When Al2Se2ClBr (Pmm2) (+2.4% biaxial strain in the (001) plane) is calculated with PBE+D3(BJ), the lowest q = 0 optical phonon frequency ν_opt (minus sign if imaginary) is 70.25 cm⁻¹, the ⟨ε∞⟩ is 5.649 and the polarization-averaged long-wavelength refractive index is 2.377. When SnGeTe4 (Cmc21, orthorhombic) is calculated with DFT (LDA), the lowest q = 0 optical phonon frequency ν_opt (minus sign if imaginary) is 21.72 cm⁻¹. We ran PET-OMAD-S (machine-learned potential) on a two-dimensional crystal of WTe2 (+3% biaxial strain in its plane) and found that its lowest q = 0 optical phonon frequency ν_opt (minus sign if imaginary) is 118.0 cm⁻¹. When ZrCrCSi (R3m) is calculated with PET-OMat-S (machine-learned potential), the lowest q = 0 optical phonon frequency ν_opt (minus sign if imaginary) is 153.1 cm⁻¹.